Computed values

Calculations on CsRhS2 (R-3m, #166) with DFT (r2SCAN) yield a ΔE_f of -0.87 eV/atom.
With r2SCAN+rVV10, we obtain for CsYGeCl6 (P312, #149) a ΔE_f of -2.04 eV/atom.